{"formula": "free-standing (110) slab of tetragonal (P42/nmc) Hf0.5Zr0.5O2 with 6 cation layers", "case": "orientation given in the axes of a 3.6 × 3.6 × 5.2 Å cell, Hf planes alternating with Zr planes, 2 HCl per surface, in-plane cell area 26 Å²", "xc": "r2SCAN+rVV10", "remark": "not checked against measurements; the bare film is only metastable; it may have no barrier to the lower form; sensitive to the arrangement of H; only metastable", "change in ionisation energy from the bare film (from the bulk band edge, mean of both faces) [eV]": 0.71}